Relaxed structures from a DFT study of interstitial O near the interface of amorphous Al2O3 on amorphous SiO2

They can include metastable forms and reference structures, such as a clean host or a free molecule. Learned potentials proposed many of the starting structures, and made any amorphous part.

A periodic cell (Al52O149Si35), relaxed in HSE06:
236
Lattice="11 0 0 0 11 0 0 0 24.3453" pbc="T T T"
Al 2.04 8.877 0.036
Al 5.314 1.102 0.063
Al 2.377 2.873 0.158
O 0.86 1.994 0.262
Si 6.974 7.427 0.297
O 3.879 8.95 0.278
O 2.961 6.108 0.377
O 3.995 2.185 0.511
Si 8.75 5.181 0.473
Al 5.862 4.812 0.649
O 2.068 10.556 0.729
Al 10.417 2.872 0.82
Al 0.384 0.396 0.959
O 7.52 4.395 1.239
O 5.91 6.551 1.208
Al 9.774 7.723 1.201
O 9.603 1.385 1.266
O 8.01 8.277 1.253
O 1.742 8.103 1.614
Al 3.624 10.251 1.557
O 5.068 0.245 1.658
O 9.462 6.011 1.705
O 2.438 3.536 1.824
Al 2.279 6.426 1.935
O 5.291 4.086 2.124
Al 4.012 2.936 2.227
O 10.765 3.539 2.38
O 10.44 8.568 2.531
Al 8.469 1.211 2.577
O 7.417 10.811 2.691
O 0.424 10.963 2.704
Al 7.36 9.076 2.807
Al 1.165 9.316 2.849
O 1.111 5.552 2.924
Al 5.31 6.801 2.934
O 7.026 2.255 2.957
Al 7.002 4.104 3.041
O 5.774 8.448 3.01
Al 10.212 5.079 3.102
Al 5.865 0.879 3.158
O 3.567 6.535 3.23
O 2.983 9.979 3.157
Al 1.366 3.725 3.286
O 4.332 1.947 3.657
O 8.569 4.337 3.89
O 6.188 5.597 3.936
O 1.571 2.026 3.96
Al 0.14 1.022 4.146
O 9.347 1.233 4.093
O 8.355 8.369 4.054
Al 10.162 8.028 4.235
O 10.073 6.319 4.342
O 2.814 4.056 4.4
O 0.931 8.574 4.453
Al 3.818 10.365 4.643
O 5.524 10.86 4.587
Al 2.992 5.741 4.755
O 10.96 4.058 4.926
Al 3.021 2.345 5.011
Al 9.215 5.189 5.43
O 10.756 2.74 5.498
O 3.549 8.838 5.545
O 0.173 10.826 5.532
Al 9.038 2.106 5.63
O 2.95 0.559 5.65
Al 6.105 5.878 5.747
Al 7.774 8.082 5.705
O 4.295 5.742 5.925
O 1.817 6.542 5.948
Al 1.888 8.296 5.864
Al 6.605 0.037 6.011
O 7.125 1.73 5.991
O 7.881 6.275 5.959
O 9.845 8.371 6.136
O 7.911 9.878 6.083
O 6.043 7.713 6.15
Al 9.621 10.232 6.526
Al 1.549 0.054 6.59
O 8.679 3.677 6.577
Al 4.755 8.662 6.805
O 9.432 0.969 6.901
O 3.149 3.033 6.87
O 5.963 4.378 6.89
O 10.189 5.679 6.954
Al 7.08 3.073 7.135
O 5.513 10.232 7.081
Al 4.134 4.551 7.339
O 1.721 9.411 7.32
Al 1.337 5.762 7.515
Al 10.022 7.322 7.551
O 1.091 1.167 7.833
O 0.819 4.108 7.846
Al 10.021 4.078 7.842
Al 1.869 2.74 8.184
O 2.971 5.69 8.218
O 9.859 10.043 8.315
Al 10.365 0.868 8.467
O 0.505 7.083 8.48
O 4.142 8.825 8.464
O 8.682 7.633 8.625
O 9.943 2.561 8.801
Al 5.705 9.953 8.848
O 6.979 2.719 8.851
Al 2.53 9.339 8.964
O 7.316 10.817 8.973
O 4.387 4.053 9.122
O 8.958 4.749 9.209
Al 8.351 9.388 9.35
O 4.994 0.429 9.54
Al 8.087 6.213 9.528
Al 5.985 3.938 9.705
O 6.535 8.581 9.72
O 6.443 5.649 9.835
O 1.835 2.663 9.986
Al 3.357 5.254 10.013
O 2.493 10.781 9.957
Al 6.663 1.117 10.095
Al 9.063 3.17 10.184
Al 0.781 6.939 10.238
O 2.11 8.123 10.234
O 10.886 0.605 10.309
O 1.59 5.401 10.379
O 8.457 1.501 10.733
O 4.268 6.729 10.827
Al 1.619 1.104 10.854
Al 6.137 7.312 10.95
O 8.952 9.867 10.93
Al 4.16 10.873 10.996
O 6.037 2.761 11.056
O 8.058 6.886 11.141
Si 9.535 0.306 11.22
O 10.384 3.855 11.227
O 10.56 7.377 11.336
Al 1.34 3.865 11.397
Si 3.238 7.871 11.453
O 4.017 9.231 11.596
O 5.977 0.209 11.665
O 3.339 4.178 11.653
O 3.161 0.904 12.031
O 8.075 3.884 11.984
Si 9.251 7.151 12.225
O 0.965 2.104 12.342
Si 6.675 3.166 12.502
Si 9.622 4.275 12.619
O 2.336 7.249 12.631
O 6.178 7.868 12.614
O 9.898 0.603 12.757
O 1.023 4.82 12.881
O 9.45 5.776 13.087
Si 6.285 0.377 13.246
Si 3.94 4.111 13.173
O 5.591 4.175 13.157
O 8.73 8.213 13.302
Si 10.758 1.808 13.426
O 6.989 1.859 13.391
Si 3.449 1.128 13.634
Si 1.877 5.978 13.587
O 9.887 3.147 13.709
Si 7.166 8.51 13.7
O 7.108 10.145 13.832
O 3.503 2.718 13.891
O 4.866 0.465 14.003
O 3.31 5.321 14.05
O 2.391 0.296 14.5
O 0.939 6.59 14.736
O 0.118 1.357 14.909
O 6.854 7.889 15.159
Si 1.272 0.52 15.638
Si 0.15 6.531 16.138
O 0.706 10.147 16.209
O 9.981 5.41 16.306
O 10.441 7.956 16.431
O 1.887 1.377 16.82
Si 6.907 7.86 16.766
O 1.281 6.248 17.233
O 7.238 9.405 17.232
O 7.904 6.686 17.262
Si 10.852 9.273 17.26
O 5.507 7.308 17.359
O 8.223 1.198 17.46
Si 8.943 5.5 17.569
O 1.73 3.728 17.787
O 8.273 4.004 17.773
O 9.605 10.071 17.873
O 3.267 8.277 17.993
Si 8.094 10.607 17.953
Si 1.907 2.193 18.186
Si 1.943 5.242 18.281
O 3.512 5.649 18.301
Si 8.081 2.525 18.449
Si 4.297 7.08 18.371
O 0.734 8.866 18.537
O 3.346 1.964 18.88
O 9.777 6.048 18.855
O 6.605 2.273 19.113
Si 2.241 8.922 19.056
O 0.813 1.595 19.244
O 2.644 10.447 19.297
O 7.417 10.778 19.427
O 9.137 2.444 19.694
O 1.155 5.342 19.697
Si 3.391 0.722 19.919
O 4.75 7.19 19.936
Si 6.413 0.921 20.015
O 4.92 0.336 20.078
Si 10.666 5.774 20.187
O 2.354 8.032 20.394
Si 0.87 1.337 20.867
O 9.767 4.69 20.956
Si 9.622 3.122 21.097
Si 3.68 7.476 21.133
O 2.469 1.169 21.207
O 10.867 6.893 21.301
O 0.076 0.077 21.479
O 6.675 1.262 21.541
O 0.098 2.593 21.515
O 4.272 8.69 22.013
O 3.37 6.213 22.058
O 9.794 8.985 22.146
O 8.552 2.843 22.266
Si 10.874 7.848 22.584
Si 10.084 10.484 22.634
Si 7.705 1.55 22.722
O 8.717 0.306 22.791
O 1.368 8.384 22.911
O 2.459 4.011 23.241
O 5.04 10.823 23.307
Si 3.418 5.289 23.39
Si 4.9 9.254 23.351
O 4.966 4.806 23.574
O 6.272 8.435 23.648
O 7.847 6.242 23.932
O 10.357 7.269 24.007
O 6.856 1.803 24.071
O 10.714 10.335 24.112
O 9.764 4.151 24.205

A periodic cell (Al52O149Si35, charge -1, net moment 1 μB), relaxed in HSE06:
236
Lattice="11 0 0 0 11 0 0 0 24.3453" pbc="T T T"
O 2.867 6.455 0.146
O 1.018 1.986 0.249
Si 7.18 7.434 0.172
O 4.183 8.832 0.277
Si 8.929 5.21 0.409
Al 5.986 4.814 0.53
O 2.348 10.375 0.54
Al 0.828 0.276 0.701
Al 10.531 2.854 0.755
O 9.49 1.565 1.149
O 7.662 4.407 1.106
O 6.136 6.553 1.101
Al 9.88 7.818 1.224
O 8.121 8.369 1.153
Al 3.822 10.148 1.546
O 5.092 0.353 1.648
O 2.706 3.486 1.658
O 9.571 6.089 1.652
O 1.839 8.119 1.655
Al 2.377 6.47 1.832
O 5.464 4.138 2.039
O 10.926 3.613 2.322
Al 8.496 1.36 2.515
O 0.654 10.979 2.476
O 10.523 8.634 2.584
Al 4.107 3.352 2.668
Al 7.412 9.181 2.738
O 7.487 10.922 2.71
Al 5.513 6.869 2.786
O 5.801 8.558 2.788
O 1.31 5.531 2.871
O 3.78 6.491 2.947
Al 1.269 9.287 2.9
Al 1.55 3.704 3.012
Al 7.161 4.18 2.97
Al 10.327 5.188 3.013
O 7.089 2.348 3.071
O 3.078 9.935 3.132
Al 5.906 0.917 3.199
O 4.477 2.009 3.695
O 8.768 4.464 3.686
Al 0.292 1.005 3.859
O 9.6 1.546 3.898
O 6.32 5.681 3.865
O 1.604 2.182 3.989
O 8.325 8.413 3.981
O 3.127 4.059 4.059
O 10.227 6.354 4.315
Al 10.182 8.111 4.313
Al 3.172 5.782 4.472
O 0.986 8.638 4.539
O 5.514 10.834 4.618
Al 3.834 10.268 4.682
Al 3.201 2.325 4.984
O 0.208 0.06 5.35
Al 9.384 2.558 5.346
O 10.77 3.64 5.408
Al 9.168 5.307 5.381
O 1.891 6.557 5.412
O 3.002 0.602 5.534
O 3.51 8.814 5.643
O 4.324 5.822 5.748
Al 6.206 6.056 5.709
Al 7.902 8.319 5.736
O 7.961 6.487 5.883
O 9.773 8.676 5.988
O 8.321 3.765 6.063
Al 1.791 8.31 6.107
O 7.868 10.154 6.058
Al 6.397 0.097 6.204
O 6.079 7.821 6.194
Al 9.632 10.516 6.314
Al 1.547 0.311 6.475
O 6.439 1.758 6.512
O 9.464 1.365 6.625
O 3.47 3.099 6.611
O 10.239 5.671 6.835
O 6.048 4.679 6.916
Al 4.674 8.591 6.922
Al 7.025 3.233 7.097
Al 10.98 4.114 7.071
Al 4.31 4.668 7.211
O 1.67 9.802 7.234
O 5.489 10.107 7.301
O 1.195 1.647 7.564
O 1.573 4.393 7.698
O 1.717 7.564 7.74
O 10.004 10.59 8.082
Al 10.433 1.407 8.199
Al 2.477 2.896 8.161
Al 9.779 6.612 8.18
O 3.696 5.92 8.342
O 10.085 3.218 8.37
Al 1.844 5.976 8.47
O 8.809 8.047 8.633
O 3.987 8.787 8.595
Al 2.219 9.041 8.791
O 7.259 3.229 8.911
O 8.437 5.617 8.862
O 4.313 3.636 8.986
Al 5.637 9.612 9.05
Al 8.907 9.738 9.145
O 0.119 6.27 9.219
O 7.273 10.363 9.249
Al 8.842 3.962 9.4
Al 7.638 7.032 9.519
O 6.159 7.933 9.752
O 2.185 10.627 9.825
O 2.026 2.635 9.86
Al 5.835 3.54 9.929
O 5.051 0.061 9.97
O 10.803 1.12 10.039
Al 3.965 5.342 10.051
O 2.122 5.311 10.151
O 5.764 5.227 10.476
O 1.89 7.943 10.465
Al 6.742 0.546 10.567
Al 1.482 1.168 10.65
O 8.32 1.371 10.649
O 9.502 9.97 10.745
Al 3.634 10.637 10.845
Al 0.664 6.579 10.857
O 9.503 4.184 10.982
Si 9.614 0.522 11.053
Al 1.756 3.869 11.201
O 4.106 6.758 11.23
O 5.935 2.346 11.275
O 7.815 6.873 11.257
Al 5.913 6.968 11.391
O 10.393 7.463 11.602
Si 3.022 7.884 11.67
O 3.418 3.943 11.81
O 3.783 9.248 11.815
O 2.82 0.784 11.923
O 6.613 10.605 12.008
O 0.927 2.481 12.079
O 0.97 5.284 12.244
Si 9.034 7.176 12.347
Si 9.048 4.326 12.516
O 10.121 0.773 12.568
O 7.498 3.941 12.601
Si 6.382 2.846 12.814
O 2.265 7.37 13.009
O 5.995 7.638 13.009
Si 10.81 2.084 13.218
O 9.17 5.785 13.164
Si 3.654 3.777 13.398
O 8.521 8.313 13.356
Si 6.239 0.061 13.47
Si 3.18 0.844 13.531
O 9.857 3.328 13.475
O 5.239 3.679 13.609
Si 1.671 5.966 13.573
O 4.648 0.279 13.703
O 6.848 1.57 13.69
O 3.051 2.387 13.983
Si 7.029 8.346 14.015
O 2.856 4.994 14.126
O 2.156 10.946 14.393
O 6.714 9.892 14.46
O 0.282 1.676 14.694
O 0.605 6.277 14.714
O 7.105 7.575 15.431
Si 1.101 0.537 15.477
O 0.151 10.398 16.072
Si 10.995 6.443 16.192
O 10.476 7.952 16.442
O 9.752 5.445 16.454
O 1.921 1.215 16.674
Si 6.864 7.735 17.002
O 1.16 6.093 17.238
Si 10.712 9.346 17.215
O 5.402 7.115 17.298
O 7.036 9.315 17.455
O 8.182 1.097 17.599
O 1.602 3.57 17.716
Si 8.867 5.464 17.817
O 7.811 6.672 17.768
O 3.106 8.018 17.811
O 8.249 3.945 17.936
Si 1.866 2.026 18.047
O 9.428 9.869 18.02
Si 7.962 10.513 18.117
Si 1.854 5.068 18.255
O 3.433 5.453 18.262
Si 4.18 6.901 18.288
O 0.805 9.15 18.37
Si 8.059 2.452 18.559
O 3.28 1.903 18.827
Si 2.3 8.926 18.86
O 0.754 1.335 19.029
O 9.819 5.945 19.039
O 3.055 10.331 18.954
O 6.561 2.264 19.169
O 7.327 10.767 19.599
O 1.17 5.16 19.723
Si 3.415 0.628 19.821
O 9.108 2.362 19.813
O 4.645 7.176 19.824
Si 6.403 0.989 20.173
O 4.9 0.482 20.326
Si 10.735 5.627 20.336
O 2.33 8.17 20.29
Si 0.791 1.155 20.659
O 2.334 0.799 21.029
Si 3.629 7.546 21.041
O 9.802 4.571 21.124
Si 9.754 2.985 21.177
O 10.767 0.085 21.268
O 0.314 2.553 21.292
O 0.05 6.729 21.439
O 6.795 1.505 21.616
O 3.321 6.237 21.902
O 4.308 8.671 21.977
O 9.923 8.864 22.116
O 8.964 2.506 22.493
Si 10.016 10.405 22.549
Si 0.062 7.823 22.616
Si 7.815 1.417 22.849
O 8.525 10.97 22.788
O 1.545 8.407 22.857
O 2.372 4.187 23.276
Si 3.374 5.42 23.291
Si 5.104 9.161 23.272
O 5.407 10.69 23.283
O 6.448 8.264 23.397
O 4.909 4.97 23.587
O 8.095 6.275 23.827
O 10.8 10.483 23.94
O 10.599 7.367 24.094
O 6.965 1.768 24.164
O 4.036 2.055 24.171
O 10.009 4.236 24.18
Al 5.378 1.063 24.322
Al 2.566 2.843 24.324
Al 2.374 8.555 24.342

A periodic cell (Al52O149Si35, charge -2), relaxed in HSE06:
236
Lattice="11 0 0 0 11 0 0 0 24.3453" pbc="T T T"
Al 2.375 8.543 0.016
O 0.992 1.99 0.241
O 2.873 6.492 0.176
Si 7.151 7.431 0.183
O 4.182 8.861 0.282
Si 8.897 5.203 0.404
Al 5.958 4.826 0.548
O 2.333 10.379 0.526
Al 0.818 0.278 0.693
Al 10.5 2.844 0.758
O 9.436 1.561 1.121
O 7.633 4.402 1.098
O 6.099 6.562 1.107
Al 9.85 7.812 1.239
O 8.092 8.369 1.156
Al 3.795 10.178 1.549
O 5.044 0.41 1.635
O 9.533 6.083 1.64
O 2.719 3.446 1.675
O 1.847 8.141 1.675
Al 2.366 6.488 1.879
O 5.445 4.15 2.051
O 10.895 3.561 2.328
Al 8.468 1.356 2.507
O 0.632 10.989 2.461
O 10.514 8.636 2.574
Al 4.084 3.434 2.744
O 7.441 10.928 2.689
O 1.222 5.508 2.75
Al 5.481 6.855 2.82
O 5.777 8.548 2.807
Al 7.382 9.184 2.754
Al 1.253 9.302 2.919
Al 1.526 3.704 3.005
Al 7.168 4.192 2.973
Al 10.333 5.189 2.987
O 3.749 6.463 3.005
O 7.074 2.358 3.065
O 3.068 9.964 3.132
Al 5.871 0.95 3.199
O 4.478 2.067 3.73
O 8.785 4.437 3.676
O 6.384 5.691 3.838
Al 0.273 1.01 3.851
O 9.573 1.532 3.887
O 1.59 2.172 3.981
O 8.325 8.438 3.981
O 3.046 4.093 4.086
O 10.204 6.362 4.282
Al 10.207 8.119 4.324
O 0.965 8.708 4.548
Al 3.123 5.823 4.62
O 5.495 10.854 4.614
Al 3.82 10.253 4.695
Al 3.171 2.332 4.989
Al 9.374 2.561 5.328
O 0.177 0.09 5.353
O 10.766 3.631 5.396
Al 9.19 5.31 5.362
O 2.994 0.605 5.524
O 1.916 6.495 5.56
O 3.532 8.786 5.636
O 4.473 5.71 5.676
Al 6.257 6.032 5.718
Al 7.908 8.321 5.734
O 7.99 6.49 5.874
O 8.319 3.77 6.05
O 9.758 8.68 5.997
Al 1.793 8.167 6.081
O 7.856 10.164 6.054
Al 6.385 0.105 6.199
O 6.102 7.807 6.226
Al 9.621 10.523 6.304
Al 1.54 0.284 6.453
O 6.437 1.761 6.538
O 9.437 1.377 6.624
O 3.49 3.086 6.622
O 10.246 5.672 6.829
Al 4.679 8.577 6.924
O 6.117 4.693 7.001
Al 7.056 3.226 7.119
Al 10.987 4.118 7.05
Al 4.361 4.658 7.175
O 1.711 9.787 7.198
O 5.486 10.106 7.299
O 1.195 1.627 7.55
O 1.565 4.358 7.709
O 1.616 7.612 7.847
Al 2.466 2.879 8.133
O 10.006 10.6 8.075
Al 10.435 1.413 8.176
O 3.71 5.959 8.239
Al 9.815 6.61 8.184
O 10.095 3.219 8.36
Al 1.853 5.97 8.396
O 8.843 8.044 8.647
O 3.991 8.788 8.608
Al 2.211 9.062 8.765
O 7.291 3.208 8.938
O 8.453 5.618 8.855
O 4.356 3.699 8.995
Al 5.643 9.617 9.041
Al 8.921 9.738 9.138
O 0.113 6.177 9.246
O 7.284 10.364 9.251
Al 8.865 3.972 9.392
Al 7.655 7.027 9.508
O 6.182 7.942 9.745
O 2.081 2.615 9.847
O 2.186 10.624 9.829
Al 5.864 3.564 9.94
Al 4.023 5.414 9.937
O 5.059 0.06 9.979
O 10.811 1.13 10.029
O 2.201 5.311 10.106
O 5.809 5.266 10.454
O 1.891 7.943 10.532
Al 6.753 0.538 10.572
Al 1.493 1.169 10.64
O 8.325 1.357 10.689
O 9.524 9.968 10.739
Al 0.69 6.581 10.842
Al 3.637 10.621 10.842
Si 9.636 0.519 11.048
O 9.467 4.166 10.995
Al 1.829 3.879 11.166
O 4.136 6.772 11.199
O 5.95 2.369 11.294
O 7.84 6.889 11.254
Al 5.937 6.981 11.378
O 10.421 7.457 11.615
Si 3.049 7.875 11.693
O 3.801 9.248 11.834
O 2.823 0.764 11.934
O 3.438 3.892 11.861
O 6.612 10.591 12.011
O 0.949 2.503 12.054
O 1.028 5.301 12.219
Si 9.056 7.171 12.345
Si 9.04 4.319 12.529
O 10.17 0.768 12.557
O 7.49 3.95 12.675
Si 6.38 2.841 12.841
O 6.013 7.633 13.007
O 2.363 7.347 13.07
Si 10.842 2.093 13.193
O 9.185 5.781 13.166
Si 3.647 3.73 13.439
O 8.541 8.3 13.37
Si 6.245 0.047 13.473
Si 3.185 0.807 13.539
O 9.874 3.322 13.472
Si 1.708 5.952 13.574
O 4.655 0.25 13.725
O 6.855 1.552 13.699
O 5.233 3.637 13.67
O 3.049 2.338 14.027
Si 7.045 8.336 14.012
O 2.842 4.943 14.169
O 2.16 10.907 14.404
O 6.735 9.882 14.465
O 0.311 1.681 14.674
O 0.616 6.27 14.699
O 7.097 7.564 15.432
Si 1.106 0.534 15.465
O 0.136 10.412 16.07
Si 0.007 6.442 16.174
O 9.76 5.449 16.447
O 10.49 7.953 16.427
O 1.919 1.21 16.67
Si 6.863 7.729 17.002
O 1.164 6.093 17.231
Si 10.713 9.347 17.204
O 5.406 7.11 17.323
O 7.034 9.311 17.45
O 8.193 1.092 17.59
O 1.595 3.571 17.715
Si 8.877 5.465 17.809
O 7.817 6.67 17.764
O 3.105 8.011 17.82
O 8.257 3.944 17.922
Si 1.859 2.026 18.04
O 9.425 9.856 18.014
Si 7.963 10.51 18.109
Si 1.851 5.069 18.254
O 3.431 5.448 18.268
Si 4.177 6.897 18.305
O 0.807 9.154 18.359
Si 8.063 2.451 18.547
O 3.271 1.905 18.824
Si 2.298 8.927 18.86
O 3.058 10.33 18.942
O 0.744 1.335 19.017
O 9.823 5.946 19.035
O 6.559 2.262 19.14
O 7.321 10.768 19.586
O 1.167 5.168 19.722
Si 3.408 0.628 19.815
O 9.105 2.366 19.804
O 4.628 7.172 19.844
Si 6.399 0.994 20.157
O 4.896 0.487 20.313
Si 10.732 5.632 20.34
O 2.319 8.18 20.294
Si 0.778 1.155 20.648
O 2.318 0.787 21.014
O 9.795 4.572 21.116
Si 3.611 7.555 21.062
O 10.737 0.099 21.244
Si 9.75 2.985 21.174
O 0.313 2.56 21.275
O 0.039 6.733 21.444
O 6.797 1.523 21.589
O 3.301 6.249 21.925
O 4.294 8.689 21.982
O 9.924 8.875 22.095
O 8.96 2.5 22.482
Si 9.998 10.416 22.536
Si 0.05 7.832 22.625
Si 7.796 1.423 22.844
O 8.503 10.973 22.774
O 1.538 8.398 22.872
O 2.33 4.223 23.323
Si 3.35 5.439 23.327
Si 5.1 9.172 23.279
O 5.435 10.694 23.275
O 6.429 8.253 23.392
O 4.881 4.966 23.599
O 8.06 6.271 23.825
O 10.791 10.505 23.914
O 3.973 2.021 24.037
O 6.925 1.795 24.135
O 10.563 7.387 24.093
O 9.979 4.228 24.177
Al 5.337 1.084 24.297
Al 2.547 2.847 24.335

A periodic cell (Al52O149Si35, charge -2), relaxed in HSE06:
236
Lattice="11 0 0 0 11 0 0 0 24.3453" pbc="T T T"
Al 5.376 0.987 0.023
Al 2.606 2.798 0.014
Al 2.429 8.472 0.043
O 2.885 6.394 0.17
Si 7.185 7.35 0.219
O 1.065 1.924 0.3
O 4.24 8.728 0.318
Si 8.942 5.123 0.423
Al 5.99 4.745 0.55
O 2.442 10.284 0.598
Al 0.938 0.197 0.719
Al 10.551 2.764 0.781
O 9.466 1.503 1.135
O 7.672 4.321 1.106
O 6.121 6.477 1.123
O 8.119 8.277 1.211
Al 9.877 7.742 1.272
O 5.09 0.287 1.694
O 2.749 3.446 1.687
O 9.592 6.003 1.66
O 1.854 8.04 1.681
Al 3.894 10.002 1.657
Al 2.38 6.383 1.869
O 5.477 4.073 2.059
O 10.94 3.512 2.34
Al 8.484 1.25 2.503
O 0.685 10.866 2.472
O 10.539 8.52 2.639
O 7.487 10.812 2.743
Al 4.112 3.381 2.77
Al 5.473 6.765 2.837
O 5.773 8.465 2.802
Al 7.4 9.068 2.825
O 1.276 5.457 2.875
Al 1.557 3.614 3.026
Al 7.2 4.092 2.965
Al 10.344 5.098 3.018
O 3.727 6.402 3.028
Al 1.297 9.184 2.959
O 7.098 2.256 3.072
O 3.11 9.8 3.23
Al 5.891 0.851 3.252
O 4.505 2.003 3.745
O 8.807 4.336 3.684
O 6.439 5.612 3.812
Al 0.297 0.885 3.85
O 9.601 1.408 3.877
O 1.598 2.072 3.991
O 8.329 8.253 4.033
O 3.033 4.011 4.103
O 10.26 6.205 4.371
Al 10.226 7.964 4.364
Al 2.988 5.759 4.624
O 1.023 8.525 4.576
O 5.509 10.705 4.611
Al 3.862 10.082 4.825
Al 3.198 2.244 4.997
O 0.212 10.952 5.341
Al 9.351 2.35 5.353
O 10.701 3.492 5.45
Al 9.257 5.085 5.407
O 4.443 5.672 5.535
O 3.031 0.518 5.555
Al 6.294 5.901 5.649
O 1.842 6.342 5.829
Al 7.926 8.127 5.806
O 3.545 8.602 5.761
O 8.069 6.279 5.971
O 9.812 8.506 6.036
O 8.316 3.568 6.068
O 7.888 9.965 6.084
O 6.144 7.621 6.202
Al 1.822 8.227 6.158
Al 6.393 10.863 6.205
Al 9.648 10.324 6.353
Al 1.539 0.306 6.459
O 6.441 1.54 6.462
O 9.463 1.163 6.635
O 3.454 3.082 6.579
O 6.074 4.506 6.809
Al 6.972 3.036 7.044
O 10.317 5.47 6.953
Al 4.355 4.732 7.076
Al 4.635 8.1 7.128
Al 10.926 3.737 7.164
O 1.679 9.827 7.248
O 5.443 9.824 7.216
O 1.107 1.673 7.515
Al 1.113 6.041 7.566
O 1.48 4.322 7.707
O 1.679 7.645 7.87
O 4.212 6.381 7.951
O 9.941 10.376 8.143
Al 10.39 1.19 8.23
Al 2.529 2.981 8.153
Al 9.484 6.362 8.267
O 9.947 2.97 8.431
O 8.508 7.806 8.671
O 4.165 3.905 8.81
O 3.927 8.879 8.77
Al 2.176 9.112 8.839
O 7.047 3.014 8.861
O 8.306 5.309 9.012
Al 5.573 9.722 8.969
O 0.013 6.248 9.086
O 7.227 10.48 9.119
Al 8.733 9.54 9.158
Al 8.688 3.562 9.542
Al 7.241 6.648 9.611
Al 4.024 5.869 9.661
O 2.074 2.662 9.833
Al 5.678 3.693 9.776
O 6.145 8.156 9.803
O 5.033 0.23 9.881
O 2.175 10.708 9.866
O 10.84 0.999 10.039
O 5.834 5.439 9.963
O 2.295 5.485 10.048
Al 6.745 0.717 10.385
O 8.378 1.533 10.45
O 1.885 8.064 10.54
Al 0.748 6.61 10.624
Al 1.502 1.241 10.696
O 9.266 10.005 10.757
Al 3.666 10.695 10.8
Si 9.565 0.543 10.995
O 9.483 4.042 11.016
Al 1.91 4.015 11.071
O 5.916 2.638 11.225
O 4.253 6.898 11.221
O 7.641 6.991 11.345
O 10.345 7.433 11.352
Al 5.88 7.739 11.517
Si 3.059 7.94 11.671
O 3.917 9.282 11.761
O 3.428 3.857 11.872
O 6.649 10.851 11.9
O 2.902 0.803 11.966
O 0.937 2.508 12.027
O 1.028 5.371 12.118
Si 9.046 7.224 12.228
O 9.999 0.873 12.514
Si 9.083 4.369 12.527
O 7.499 4.152 12.665
Si 6.343 3.086 12.776
O 2.382 7.398 13.039
O 9.279 5.86 13.069
Si 10.809 2.128 13.155
O 6.029 8.157 13.164
O 8.669 8.371 13.313
Si 6.362 0.258 13.406
Si 3.625 3.786 13.444
O 9.896 3.389 13.519
Si 1.666 6.006 13.498
Si 3.294 0.84 13.566
O 6.843 1.795 13.608
O 4.769 0.263 13.745
O 5.218 3.855 13.656
O 3.155 2.364 14.081
O 2.754 4.974 14.136
Si 7.258 8.642 14.065
O 7.108 10.234 14.407
O 2.274 10.934 14.437
O 0.321 1.618 14.593
O 0.577 6.347 14.629
Si 1.157 0.547 15.44
O 7.25 7.838 15.463
Si 0 6.487 16.121
O 0.234 10.395 16.062
O 9.761 5.489 16.437
O 10.467 7.986 16.414
O 1.893 1.277 16.661
Si 6.906 7.851 17.021
O 1.184 6.144 17.155
Si 10.741 9.366 17.197
O 5.438 7.217 17.271
O 7.034 9.414 17.529
O 8.195 1.181 17.607
O 1.642 3.635 17.685
Si 8.888 5.535 17.806
O 7.83 6.745 17.754
O 3.144 8.1 17.834
Si 1.886 2.091 18.029
O 8.256 4.022 17.959
O 9.46 9.945 17.972
Si 8.005 10.601 18.133
Si 1.878 5.141 18.195
O 3.458 5.527 18.198
Si 4.217 6.969 18.267
O 0.79 9.107 18.385
Si 8.072 2.526 18.579
O 3.315 1.94 18.779
Si 2.289 8.947 18.897
O 9.841 6.024 19.025
O 2.96 10.388 19.008
O 0.782 1.452 19.053
O 6.586 2.328 19.214
O 7.415 10.848 19.633
O 1.192 5.24 19.667
Si 3.428 0.692 19.809
O 9.133 2.413 19.816
O 4.67 7.174 19.82
O 4.929 0.474 20.24
Si 6.426 1.024 20.187
Si 10.762 5.684 20.314
O 2.362 8.164 20.311
Si 0.829 1.237 20.679
O 2.389 0.948 21.038
O 9.825 4.623 21.09
Si 3.657 7.515 21.055
O 10.86 0.092 21.239
Si 9.736 3.042 21.196
O 0.282 2.582 21.367
O 0.08 6.752 21.447
O 6.743 1.481 21.663
O 3.347 6.196 21.908
O 4.345 8.617 22.009
O 9.98 8.896 22.108
O 8.865 2.607 22.471
Si 10.095 10.439 22.531
Si 0.082 7.832 22.645
O 8.617 0.042 22.754
Si 7.808 1.434 22.866
O 1.581 8.363 22.907
O 2.394 4.136 23.294
Si 3.394 5.37 23.304
Si 5.145 9.085 23.316
O 5.454 10.612 23.328
O 6.49 8.187 23.42
O 4.927 4.912 23.59
O 8.104 6.199 23.858
O 10.895 10.505 23.908
O 4.045 1.978 24.136
O 10.572 7.376 24.104
O 6.961 1.713 24.196
O 10.04 4.158 24.204
